DFT results

DFT-PBEsol gives cubic GeNi3 [Pm-3m] (lattice parameters set to Ni3Sn values) an average electron speed at the Fermi level of 1.276 10⁵ m/s and a maximum local spin moment of 0.000 μ_B.
DFT-PBEsol predicts that tetragonal ordered MgSe0.5S0.5 [P4/mmm] has a V/N of 18.8 Å3/atom.